Simulation summary

With GFN1-xTB (tight binding), we obtain for a neutral Si vacancy in SiGe7 (Cm) (32-atom cell) a DOS within ~0.4 eV of EF of 0.252 states/eV per atom.

Calculations on a neutral Ta vacancy in TaMoSe4 (P-6m2) (24-atom cell) with PBE+D3(BJ) yield a DOS within ~0.4 eV of EF of 0.300 states/eV per atom.

Calculations on MnP-type nickel monosilicide (-0.5% biaxial strain in the (001) plane) with PBEsol (remark: doubtful: differences from other cells or methods may come from unequal k-meshes, smearings or other settings) yield a DOS within ~0.4 eV of EF of 0.272 states/eV per atom.

Calculations on titanium at the vanadium position in VNbS4 (P-6m2) (1 in every 4 substituted) with PBE+D3(BJ) yield a DOS within ~0.4 eV of EF of 0.563 states/eV per atom, a spin polarization around the Fermi energy of 9.01 %, a total spin moment ms of the cell of 2.975 μB and a maximum atom-resolved spin moment of 0.869 μB.